DFT results

[HSE06 on r2SCAN geometries] amorphous InGaZnO4, O atom (bonded to 1 In, 1 Ga and 2 Zn; 3.91 Å from the defect) at interstitial H (charge -1; as H on metal; nearest metals Ga at 1.6 Å, Ga at 2.6 Å, In at 2.7 Å, Zn at 2.9 Å and Ga at 3.0 Å) (remark: such values missed their lab check; a learned potential made the glass; usually not the lowest form at this charge): quadrupole coupling C_Q of ¹⁷O = -2.41 MHz
[r²SCAN] amorphous In-Ga-Zn oxide (In:Ga:Zn = 4:1:1), O atom (bonded to 2 In and 2 Ga; 3.11 Å from the defect) at an O vacancy (charge 0; the missing O was bonded to 2 In and 2 Ga; nearest metals Ga at 1.5 Å, Ga at 1.7 Å, In at 2.3 Å, In at 2.4 Å and Ga at 3.4 Å) (remark: such values missed their lab check; a learned potential made the glass; the structure isn't a minimum in HSE06): quadrupole coupling C_Q of ¹⁷O = 1.58 MHz, field-gradient asymmetry η = 0.28
[HSE06 on r2SCAN geometries] amorphous In-Zn oxide (In:Zn = 1:1), O atom (bonded to 2 In and 2 Zn; 2.33 Å from the defect) at interstitial H (charge +1; as a hydroxyl; nearest metals Zn at 2.5 Å, In at 2.6 Å, In at 2.6 Å, Zn at 2.6 Å and Zn at 2.9 Å) (remark: such values missed their lab check; a learned potential made the glass; includes a lasting rearrangement of the glass): quadrupole coupling C_Q of ¹⁷O = 2.88 MHz
[HSE06 on r2SCAN geometries] amorphous mixed oxide of indium, gallium and zinc in the atomic proportions 4:2:3, O atom (bonded to 1 In, 2 Ga and 1 Zn; 2.83 Å from the defect) at an O vacancy holding one H (charge +1; as H on metal; the missing O was bonded to 2 In and 1 Ga; nearest metals Ga at 1.6 Å, In at 2.1 Å, In at 2.9 Å, In at 3.1 Å and Ga at 3.2 Å) (remark: such values missed their lab check; a learned potential made the glass; the sign means little, as η is near 1): quadrupole coupling C_Q of ¹⁷O = 3.71 MHz